DFT results

Task: estimate the GAM result for Hf3ZnP [Cmcm] (remark: doubtful: it relaxed to a cell whose proportions differ from the given one's by over 8%).
Answer: cell volume per atom 19.1 A^3/atom

Task: estimate the PET-OMat-S (machine-learned potential) result for Hf2Nb3Sn4TaZr2 [C2, monoclinic].
Answer: cell volume per atom 21.3 A^3/atom

Task: estimate the PET-MAD-S 1.6 (machine-learned potential) result for Pt2GeSi2 [P21/m].
Answer: cell volume per atom 17.0 A^3/atom

Task: estimate the MACE-MPA-0 (machine-learned potential) result for Al2Mg7Zn2 [C2/m, monoclinic].
Answer: cell volume per atom 20.1 A^3/atom

Q: What does GGA-PBEsol give for Zn5Se3Te2 [R3m]?
A: The cell volume per atom is 24.5 A^3/atom.

Q: What does optB88-vdW give for ilmenite-type ZnGeO3 [R-3]?
A: The cell volume per atom is 10.3 A^3/atom.

Q: What does r²SCAN give for Al5Ti [Cmmm, orthorhombic]?
A: The cell volume per atom is 15.8 A^3/atom.

Q: What does MACE-MPA-0 (machine-learned potential) give for Ba2O6ReSr [I4/m, tetragonal]?
A: The cell volume per atom is 16.3 A^3/atom.